When the reaction SiH3N(CH3)2* → SiH2N(CH3)2* + H* on Co/Si-terminated CoSi(100) precovered with 4.3 PF3 per nm² (1.17 nm² cell) is calculated with r2SCAN+rVV10//rev-vdW-DF2 (remark: the same calculation in rev-vdW-DF2 missed its lab check on clean surfaces' barriers; the slab's lower magnetic state isn't used), the energy of the transition state relative to the gas-phase reactant is -1.32 eV and the energy of the transition state less that on the clean surface, both relative to the gas is 0.94 eV.

We ran RPBE//rev-vdW-DF2 on the dissociation of adsorbed CH3CH(CH3)OH into adsorbed CH3CH(CH3)O and H on the Ru(0001) surface precovered with 1.9 MeCp ligands per nm² (simulation cell of 1.59 nm² in the surface plane) (remark: any barrier to entering the layer is left out) and found that its energy of the transition state relative to the gas-phase reactant is 0.93 eV.

When the dissociation of adsorbed HCOOH into adsorbed CHOH and O on CO-precovered Mo(110) (10.7 CO per nm²) (simulation cell of 1.12 nm² in the surface plane) is calculated with rev-vdW-DF2 (remark: this method missed its lab check on clean surfaces' barriers; any barrier to entering the layer is left out), the energy of the transition state relative to the gas-phase reactant is 0.06 eV.

When the reaction Ni(iPr-amd)2* → Ni(CH3CH(CH3)NC(CH3)NC(CH3)CH3)(iPr-amd)* + H* on Al/Ni-terminated NiAl(110) precovered with 1.8 CH3CH(CH2)CH3 per nm² (1.64 nm² cell, iPr-amd: N,N'-diisopropylacetamidinate) is calculated with r2SCAN+rVV10//rev-vdW-DF2 (remark: the same calculation in rev-vdW-DF2 missed its lab check on clean surfaces' barriers; any barrier to entering the layer is left out), the energy of the transition state relative to the gas-phase reactant is -0.52 eV.

We ran r2SCAN+rVV10//rev-vdW-DF2 on the reaction I2* → 2 I* on Si-terminated MnP-type RhSi(011) (axes b < a < c) precovered with 8.8 Cl per nm² (simulation cell of 1.58 nm² in the surface plane) (remark: the same calculation in rev-vdW-DF2 missed its lab check on clean surfaces' barriers; the saddle has no imaginary mode on a rigid slab; any barrier to entering the layer is left out) and found that its energy of the transition state relative to the gas-phase reactant is -0.14 eV.

We ran r2SCAN+rVV10//rev-vdW-DF2 on the reaction Al(CH3CH(CH2)CH3)2(EtCp)* → Al(CH3CH(CH2)CH3)(EtCp)* + CH3CH(CH2)CH3* on Al/Ru-terminated RuAl(110) (remark: the same calculation in rev-vdW-DF2 missed its lab check; the slab's lower magnetic state isn't used) and found that its energy of the transition state relative to the gas-phase reactant is -3.61 eV.

We ran rev-vdW-DF2 on the reaction Rh(C2H4)2(acac)* → Rh(CH3C(O)CHC(CH2)O)(C2H4)2* + H* on Rh(211) precovered with 5.6 Al per nm² (1.78 nm² cell, acac: acetylacetonate) (remark: this method missed its lab check on clean surfaces' barriers) and found that its energy of the transition state relative to the gas-phase reactant is -2.34 eV.

We ran r2SCAN+rVV10//rev-vdW-DF2 on the surface step H2* → 2 H* over the Si-terminated (112) facet of the tetragonal polymorph of MoSi2 carrying 8.1 Cl per nm² (simulation cell of 1.24 nm² in the surface plane) (remark: the same calculation in rev-vdW-DF2 missed its lab check on clean surfaces' barriers; the layer has a lower arrangement that the search missed; the surface itself rearranges; counts from the reactant's rearranged layer; may include a further rebuilding of the surface; DFT didn't follow the whole path) and found that its energy of the transition state relative to the gas-phase reactant is 0.64 eV.